Simulation summary

crystal  system  method  remark  result
gas-phase reaction Al(N(CH3)2)2I → Al(N(CH3)2)(CH3N)I + CH3  -  r2SCAN-D4//PBE0-D3(BJ)  not checked against measurements  enthalpy of reaction at 298 K 324.4 kJ mol⁻¹
gas-phase reaction CH3CH2CH3 → CH3CHCH3 + H  -  r2SCAN+rVV10//PBE0-D3(BJ)  not checked against measurements  enthalpy of reaction at 298 K 384.7 kJ mol⁻¹
gas-phase reaction SiF3(OiPr) → SiHF3 + Me2CO  -  ωB97M(2)//PBE0-D3(BJ)  not checked against measurements  enthalpy of reaction at 298 K 162.2 kJ mol⁻¹
formation of Al(CH3)2 and CH3Cl from Al(CH3)2Cl and CH3 via gas-phase abstraction  -  ωB97M-V//ωB97X-D3(BJ)  -  ΔH_rxn at 298 K 168.8 kJ mol⁻¹; Gibbs free energy of the products relative to the reactants at 100 °C and 1 bar 168.6 kJ mol⁻¹; Gibbs free energy of the products relative to the reactants at 200 °C and 1 bar 168.8 kJ mol⁻¹; Gibbs free energy of the products relative to the reactants at 300 °C and 1 bar 169.3 kJ mol⁻¹; Gibbs free energy of the products relative to the reactants at 400 °C and 1 bar 169.9 kJ mol⁻¹
gas-phase reaction Al(acac)I2 → Al(CH3C(O)CHC(CH2)O)I + HI  acac: acetylacetonate  ωB97M-V//PBE0-D3(BJ)  not checked against measurements  enthalpy of reaction at 298 K 275.4 kJ mol⁻¹
gas-phase reaction Mg(NHtBu)2 → Mg(NH2)(NHtBu) + Me2C=CH2  -  r2SCAN-D4//PBE0-D3(BJ)  not checked against measurements  enthalpy of reaction at 298 K 62.8 kJ mol⁻¹
gas-phase oxidative addition RhCp + Si2H6 → Rh(SiH3)2Cp  -  PW6B95-D3(BJ)//ωB97X-D3(BJ)  the same calculation in ωB97M-V missed its lab check on transition metals' reaction enthalpies  ΔH_rxn at 298 K -204.9 kJ mol⁻¹
gas-phase reaction CH3N(CH3)CHCHN(CH3)CH3 → 2 CH3N(CH)CH3  -  optB88-vdW//PBE0-D3(BJ)  not checked against measurements  enthalpy of reaction at 298 K 359.7 kJ mol⁻¹
gas-phase reaction AsBr3 + NH3 → AsBr2(NH2) + HBr  -  CCSD(T)//PBE0-D3(BJ)  not checked against measurements  enthalpy of reaction at 298 K 43.3 kJ mol⁻¹
gas-phase reaction Al(CH2CHCH2)(CH3)2 → Al(CH3) + CH3CH2CHCH2  -  PBE0-D3(BJ)  not checked against measurements  enthalpy of reaction at 298 K 170.2 kJ mol⁻¹; ΔS_rxn (298 K, 1 bar) 135 J/(mol K)
the gas-phase silylation Cu(Me-amd) + Si2H6 → Cu(SiH3) + SiH3N(C(CH3)(NCH3))(CH3)  Me-amd: N,N'-dimethylacetamidinate  CCSD(T)//ωB97X-D3(BJ)  not checked against measurements  ΔH_rxn at 298 K -46.8 kJ mol⁻¹
gas-phase reaction CH2C(NH2)NH2 → CH2CNH2 + NH2  -  r2SCAN-D4//PBE0-D3(BJ)  not checked against measurements  enthalpy of reaction at 298 K 400.9 kJ mol⁻¹
gas-phase reaction Al(CH3CH(CH2)CH3)Cl2 → Al(CH3CHCH2)Cl2 + CH3  -  r2SCAN+rVV10//PBE0-D3(BJ)  not checked against measurements  enthalpy of reaction at 298 K 291.7 kJ mol⁻¹
the gas-phase reaction Mg(OEt)2 → MgH(OEt) + MeCHO  -  r2SCAN-D4//PBE0-D3(BJ)  not checked against measurements  enthalpy of reaction at 298 K 170.9 kJ mol⁻¹
gas-phase reaction Te(NEtMe)2 → Te(NHMe)(NEtMe) + C2H4  -  CCSD(T)//PBE0-D3(BJ)  not checked against measurements  enthalpy of reaction at 298 K 77.7 kJ mol⁻¹
gas-phase ligand exchange between TiBr4 and SiH(CH3)3 to form TiHBr3 and SiBr(CH3)3  -  CCSD(T)//ωB97X-D3(BJ)  not checked against measurements  ΔH_rxn at 298 K 69.3 kJ mol⁻¹
the gas-phase reaction Co(Me-amd)2 → Co(CH3NC(CH3)N)(Me-amd) + CH3  Me-amd: N,N'-dimethylacetamidinate  ωB97M(2)//PBE0-D3(BJ)  not checked against measurements; a ground state's spin is unsure  enthalpy of reaction at 298 K 277.7 kJ mol⁻¹
gas-phase reaction Be(NEtMe)2 → BeH(NEtMe) + MeN=CHMe  -  r2SCAN-D4//PBE0-D3(BJ)  not checked against measurements  enthalpy of reaction at 298 K 173.0 kJ mol⁻¹
the gas-phase reaction Rh(acac)(cod) + NH3 → Rh(NH2)(cod) + Hacac  acac: acetylacetonato, cod: 1,5-cyclooctadiene  r2SCAN-D4//PBE0-D3(BJ)  not checked against measurements  enthalpy of reaction at 298 K 176.3 kJ mol⁻¹
gas-phase reaction S(NEtMe)2 → S(NHMe)(NEtMe) + C2H4  -  ωB97M-V//PBE0-D3(BJ)  not checked against measurements  enthalpy of reaction at 298 K 82.2 kJ mol⁻¹; ΔG_rxn at 298 K and 1 bar 32 kJ mol⁻¹; ΔG_rxn at 500 K and 1 bar -3 kJ mol⁻¹; ΔG_rxn at 700 K and 1 bar -38 kJ mol⁻¹
gas-phase reaction RuH2(PF3)4 + NH3 → RuH(NH2)(PF3)4 + H2  -  CCSD(T)//PBE0-D3(BJ)  not checked against measurements; a species has a lower, rearranged form  enthalpy of reaction at 298 K 193.0 kJ mol⁻¹
gas-phase reaction Zn(iPr-amd)2 + H2O → Zn(OH)(iPr-amd) + HiPr-amd  iPr-amd: N,N'-diisopropylacetamidinato  ωB97M-V//PBE0-D3(BJ)  not checked against measurements  enthalpy of reaction at 298 K 49.3 kJ mol⁻¹; ΔG_rxn at 298 K and 1 bar 32 kJ mol⁻¹; ΔG_rxn at 500 K and 1 bar 17 kJ mol⁻¹; ΔG_rxn at 700 K and 1 bar 2 kJ mol⁻¹
gas-phase reaction Ti(NMe2)(OMe)3 → TiH(OMe)3 + MeN=CH2  -  CCSD(T)//PBE0-D3(BJ)  not checked against measurements  enthalpy of reaction at 298 K 186.8 kJ mol⁻¹
gas-phase ligand exchange SiCl4 + Al(N(CH3)2)3 → SiCl3N(CH3)2 + Al(N(CH3)2)2Cl  -  r2SCAN-D4//ωB97X-D3(BJ)  not checked against measurements  ΔH_rxn at 298 K -70.5 kJ mol⁻¹
gas-phase reaction AlMe2Cl + NH3 → AlMe2(NH2) + HCl  -  PBE0-D3(BJ)  not checked against measurements  enthalpy of reaction at 298 K 74.7 kJ mol⁻¹; ΔS_rxn at 298 K and 1 bar -12 J/(mol K)
gas-phase reaction SnCl3(NiPr2) → SnHCl3 + iPrN=CMe2  -  ωB97M(2)//PBE0-D3(BJ)  not checked against measurements  enthalpy of reaction at 298 K 82.2 kJ mol⁻¹
gas-phase ligand exchange between Ga(CH3)3 and SiCl4 to form Ga(CH3)2Cl and SiCl3CH3  -  r2SCAN-D4//ωB97X-D3(BJ)  not checked against measurements  ΔH_rxn at 298 K -84.0 kJ mol⁻¹
gas-phase reaction GaCl2(NMe2) → GaHCl2 + MeN=CH2  -  ωB97M-V//PBE0-D3(BJ)  not checked against measurements  enthalpy of reaction at 298 K 128.2 kJ mol⁻¹; ΔG_rxn at 298 K and 1 bar 78 kJ mol⁻¹; ΔG_rxn at 500 K and 1 bar 43 kJ mol⁻¹; ΔG_rxn at 700 K and 1 bar 7 kJ mol⁻¹
gas-phase reaction PH2Ph → PH + C6H6  -  ωB97M-V//PBE0-D3(BJ)  not checked against measurements; a structure keeps a stray imaginary mode  enthalpy of reaction at 298 K 202.1 kJ mol⁻¹; ΔG_rxn at 298 K and 1 bar 166 kJ mol⁻¹; ΔG_rxn at 500 K and 1 bar 141 kJ mol⁻¹; ΔG_rxn at 700 K and 1 bar 117 kJ mol⁻¹
gas-phase reaction SbBr3 + HF → SbFBr2 + HBr  -  PBE0-D3(BJ)  not checked against measurements  enthalpy of reaction at 298 K 35.2 kJ mol⁻¹; ΔS_rxn at 298 K and 1 bar 15 J/(mol K)
gas-phase reaction between Al(CH3)2Cl and atomic H yielding Al(CH2)(CH3)Cl and H2 by abstraction  -  CCSD(T)//ωB97X-D3(BJ)  -  ΔH_rxn at 298 K -23.8 kJ mol⁻¹
the gas-phase reaction SiMe3(OEt) + HF → SiMe2F(OEt) + CH4  -  CCSD(T)//PBE0-D3(BJ)  -  enthalpy of reaction at 298 K -160.8 kJ mol⁻¹